DFT results

* isolated Ru adatom on Cu(100): DFT (PBEsol) (remark: the same calculation in r2SCAN+rVV10 missed its lab check on metal adatoms) adsorption energy referenced to the isolated gas-phase atom (negative if bound) -4.521 eV
* single Co adatom on a single pseudomorphic layer of Al on Ru(0001): r²SCAN+rVV10 (remark: this method missed its lab check on metal adatoms; functionals disagree on its spin; the added element's arrangement is assumed) adsorption energy referenced to the isolated gas-phase atom (negative if bound) -3.354 eV
* isolated F adatom on W(110): DFT (PBEsol) (remark: not checked against measurements) adsorption energy referenced to the isolated gas-phase atom (negative if bound) -5.246 eV
* a single Co adatom on Mo(110) with Si in a quarter of its top layer: RPBE (remark: the same calculation in r2SCAN+rVV10 missed its lab check on metal adatoms; functionals disagree on its spin; the added element's arrangement is assumed) adsorption energy referenced to the isolated gas-phase atom (negative if bound) -3.796 eV